Computed values

bcc Fe in Im-3m by r2SCAN meta-GGA → N(E) within ~0.2 eV of EF 0.737 states/eV per atom, average Fermi velocity 4.500 10⁵ m/s, spin polarization around the Fermi energy -66.69 %, GH 69.35 GPa, polycrystalline Young's modulus (Hill) 184.6 GPa, elastic constant C11 232.3 GPa [experiment: shear modulus 80 GPa (α, 298 K), Young's modulus 211 GPa (electrolytic iron), C11 234 GPa (single crystal, 300 K)]
Mo3Ni in #221 by EAM (force field) → V/N 15.8 Å³/atom
CsMoF3 in #221 by DFT (PBEsol) → V/N 15.7 Å³/atom
Co2SiO4 (dicobalt silicate) in #227, ε_biax = +3% in the (001) plane by DFT (PBE) → theoretical density 4.964 g/cm3, mean nearest-neighbour (NN) spacing 1.782 Å, minimum distance from Si to its nearest neighbors 1.672 Å, maximum first-shell bond length around silicon 1.672 Å [experiment: unstrained Co2SiO4 (spinel, Fd-3m): density 5.17 g/cm³]